Calculated properties

NiRhCuSb (#216), antimony-121 Mössbauer spectra
functional: r2SCAN
Sb isomer shift relative to InSb: 3.44 mm/s
quadrupole coupling eQV_zz at the Sb site: 0.00 mm/s

SbO(AsO4) (#19)
functional: HSE06
calculated smallest direct gap: 3.99 eV
calculated band gap including spin-orbit coupling: 3.97 eV
calculated minimum direct band gap with spin-orbit coupling: 4.00 eV